First-principles data

Formula	Space group	Theory	Result
MnCrTeO$_{6}$	C2/c	r2SCAN+U	B$_{0}$ 149 GPa
Y12InGa6	Im-3	DFT-r2SCAN	wavelength of the dip in reflectivity 720 nm; reflectance at the dip minimum 53 %
NbSbO4	Pnna	r2SCAN+SOC	spin-orbit-induced spin splitting in the valence band 0.00 meV; VB spin-splitting coefficient α 0.00 eV Å; CB spin splitting 0.00 meV; spin-splitting parameter α of the conduction band 0.00 eV Å
GaAtBr	P1	r2SCAN shifted to the HSE06 gap+SOC	refractive index n (λ → ∞) 2.25; ε$_{inf}$ 5.05; refractive index n (λ = 589 nm) 2.59; birefringence Δn at long wavelengths 0.199; birefringence at 589 nm 0.319; photon energy at which the direct absorption coefficient reaches 1 μm⁻¹ 1.98 eV
RbKHI$_{3}$	Cmcm	r2SCAN+rVV10	average Bader charge of Rb 0.84 e; average Bader charge of K 0.83 e; average Bader charge of H 0.09 e; average Bader charge of I -0.59 e
Ce$_{2}$Cu$_{2}$O$_{2}$TeSe	P4mm	DFT-r2SCAN	hole effective density of states (Nv) at 300 K 3.2e+20 cm^-3; spacing between the uppermost valence band and the next one of like spin 0.08 eV; splitting between the highest spin-up and highest spin-down valence states 0.75 eV
PaInBi$_{2}$	P4/mmm	r2SCAN+rVV10	first-neighbor distance r(In–Bi) 3.29 Å; first-neighbor distance r(Pa–Bi) 3.29 Å
ErHCl	R$\bar{3}$m	r2SCAN+rVV10	imaginary dielectric function ε$_{2}$ (interband only) at 0.5 eV 2.3; imaginary dielectric function ε$_{2}$ (interband only) at 0.75 eV 5.8; imaginary dielectric function ε$_{2}$ (interband only) at 1 eV 4.7; imaginary dielectric function ε$_{2}$ (interband only) at 1.25 eV 4.1; imaginary dielectric function ε$_{2}$ (interband only) at 1.5 eV 3.8; imaginary dielectric function ε$_{2}$ (interband only) at 2 eV 5.0
Ag$_{3}$Au$_{2}$Zn$_{3}$	Pmmm	DFT-r2SCAN	real part of the relative permittivity at 633 nm -15; ε$_{2}$ at 633 nm 7.9
Rb$_{2}$CaCu$_{2}$Cl$_{6}$	C2/m	r2SCAN+rVV10 shifted to the HSE06 gap	photon energy at which the direct absorption coefficient reaches 1 μm⁻¹ 4.42 eV; theoretical absorption edge offset above E$_{g}$ 0.23 eV; photon energy at which the direct absorption coefficient reaches 10 μm⁻¹ 4.96 eV; linear absorption coefficient (direct transitions, 589 nm) 0.00 per μm; ideal solar cell efficiency for a 0.5 μm thick absorber with direct absorption only 0.0 %
Tl$_{2}$Ba$_{4}$Cu$_{2}$HgO$_{10}$	I4/mmm	r2SCAN+U	per-atom electron population of the occupied Cu(3d) states 9.2; copper 3d band centre (filled states only, valence band top at zero) -3.91 eV; per-atom electron population of the occupied Hg(5d) states 9.6; mercury 5d band centre (filled states only, valence band top at zero) -7.69 eV; per-atom electron population of the occupied O(2p) states 5.1; oxygen 2p band centre (filled states only, valence band top at zero) -2.90 eV
NaGaUCl$_{6}$	P$\bar{3}$1c	r2SCAN+U	average Bader charge of Na 0.89 e; average Bader charge of Ga 0.81 e; average Bader charge of U 2.44 e; average Bader charge of Cl -0.69 e